First-principles data

r2SCAN meta-GGA gives the (100) surface of UAu2Al (space group Pnma) (ending in 2 Au over Al) a surface formation energy of 1.3 J/m².